Simulation summary

Q: What does DFT-PBE give for the (11-20) surface of FeCoNi [P3m1] (6.1 Å film)?
A: The DOS near E$_{F}$ (about ±0.2 eV) is 1.188 states/eV per atom, the spin polarisation near the Fermi level is -71.51 % and the largest local magnetic moment (spin contribution) is 2.905 μ_B.

Task: estimate the RPBE result for a film with its surfaces parallel to the (100) planes of manganese aluminum germanide (MnAlGe) (film thickness ~8 Å).
Answer: DOS near E$_{F}$ (about ±0.2 eV) 0.523 states/eV per atom, spin polarisation near the Fermi level -8.31 % and largest local magnetic moment (spin contribution) 3.077 μ_B

Q: What does PBE+D3(BJ) give for the (100) surface of Au3In [Pmmn] (7.1 Å film)?
A: The DOS near E$_{F}$ (about ±0.2 eV) is 0.390 states/eV per atom.

Q: What does DFT (r2SCAN) give for PdRuGe$_{2}$ [P2$_{1}$, monoclinic] (remark: doubtful)?
A: The DOS near E$_{F}$ (about ±0.2 eV) is 0.145 states/eV per atom.

Q: What does DFT-PBE give for a (110) slab of AlAuMn$_{2}$ [Pmmm, orthorhombic] (6.7 Å slab)?
A: The DOS near E$_{F}$ (about ±0.2 eV) is 0.858 states/eV per atom, the spin polarisation near the Fermi level is -57.62 % and the largest local magnetic moment (spin contribution) is 3.417 μ_B.

Q: What does revPBE give for the (110) surface of Cu [Fm-3m] (3.8 Å film) (remark: doubtful)?
A: The DOS near E$_{F}$ (about ±0.2 eV) is 0.324 states/eV per atom.

Task: estimate the AM05 result for a (010) film of TiSi (about 8 Å thick, with Ta for the outermost Ti).
Answer: DOS near E$_{F}$ (about ±0.2 eV) 0.704 states/eV per atom

Task: estimate the DFT-PBE result for the (0001) surface of hcp Ru [P63/mmc] (12.9 Å film).
Answer: DOS near E$_{F}$ (about ±0.2 eV) 1.048 states/eV per atom

Q: What does DFT-PBEsol give for a (100) slab of CuNiCo [C2/m, monoclinic] (18.3 Å slab)?
A: The DOS near E$_{F}$ (about ±0.2 eV) is 1.035 states/eV per atom, the spin polarisation near the Fermi level is -68.38 % and the largest local magnetic moment (spin contribution) is 1.814 μ_B.

Q: What does r2SCAN+SOC give for a (001) slab of rock-salt zirconium(III) nitride (4.6 Å slab)?
A: The DOS near E$_{F}$ (about ±0.2 eV) is 0.459 states/eV per atom.

Q: What does DFT-PBE give for a (11$\bar{2}$0) slab of GaCu$_{2}$Sr [R$\bar{3}$m, rhombohedral] (8.4 Å slab)?
A: The DOS near E$_{F}$ (about ±0.2 eV) is 0.676 states/eV per atom.

Task: estimate the DFT-PBE result for a (100) slab of epsilon-SnCu$_{3}$ [Pmmn, orthorhombic] (8.5 Å slab).
Answer: DOS near E$_{F}$ (about ±0.2 eV) 0.313 states/eV per atom

Task: estimate the DFT-PBEsol result for the (11-20) surface of Ba2N [R-3m] (5.9 Å film).
Answer: DOS near E$_{F}$ (about ±0.2 eV) 0.587 states/eV per atom

Q: What does DFT (LDA) give for a 2D sheet of hafnium(IV) telluride (HfTe$_{2}$) [P$\bar{3}$m1, trigonal] (layer count 3)?
A: The DOS near E$_{F}$ (about ±0.2 eV) is 0.290 states/eV per atom.

Task: estimate the DFT-PBE result for 1T-titanium(IV) selenide.
Answer: DOS near E$_{F}$ (about ±0.2 eV) 0.308 states/eV per atom and avg. Fermi velocity v$_{F}$ 4.227 10⁵ m/s

Task: estimate the DFT (r2SCAN) result for MoW$_{2}$TaN$_{4}$ [P3m1, trigonal].
Answer: DOS near E$_{F}$ (about ±0.2 eV) 0.307 states/eV per atom